Q: What does PBE0 give for monoclinic Na7Co2O6 (sodium cobalt oxide) (space group No. 15)?
A: The spin moment of Co is 2.76 μB and the spin moment of O is 0.31 μB.

Task: estimate the PBE+U result for orthorhombic BaCoF4 (barium cobalt fluoride) (space group No. 36).
Answer: spin moment of Co 2.59 μB
As measured, it has an ordered moment of 3.4 μB (for Co, 4.7 K).

Task: estimate the PBE+D3 result for hcp Co.
Answer: spin moment of Co 1.66 μB
In experiments on Co (P63/mmc), the ordered moment is 1.72 μB (for Co, 0 K, neutron diffraction).

Task: estimate the PBEsol result for FeSi-type CoSi.
Answer: spin moment of Co 0.00 μB